First-principles data

Formula  Space group  Method  Result
Mg5CdSe6  P31m  r2SCAN  crystal density 3.668 g/cc; nearest-neighbor distance averaged over all atoms 2.580 Å; lattice parameter along the a axis 7.342 Å; lattice parameter c 6.864 Å; average distance between Cd and its 4 nearest neighbours 2.658 Å; average distance between Mg and its 4 nearest neighbours 2.575 Å
tungsten ruthenium silicide WRu5Si4  P4/mmm  r2SCAN  crystal density 10.40 g/cc; nearest-neighbor distance averaged over all atoms 2.503 Å; lattice parameter along the a axis 2.882 Å; lattice parameter c 15.40 Å; W-site bond length averaged over the 14 nearest neighbours 2.874 Å